formula & symmetry & method & result \\
\hline
Hf4Sn2N3 & P-3m1 & r2SCAN meta-GGA & energy of cohesion 6.41 eV/atom; Fermi-level density of states 0.277 per eV per atom \\
Co3 Fe1 Nb2 O9 & No. 147 & r²SCAN+rVV10 & net magnetization 0.1 μ_B/atom \\
ordered Ba₆Ga₁.₅Al₀.₅TeO₁₂ & No. 6 & r²SCAN+rVV10 & shear modulus μ 41 GPa; tensile modulus 108 GPa \\
lithium tungstate-I & - & r2SCAN meta-GGA & energy gain on self-trapping of an excess electron 1.08 eV; electron polaron level depth (E_CBM − ε_pol) 2.37 eV; E_CBM − E_level for an electron self-trapped on tungsten 2.37 eV \\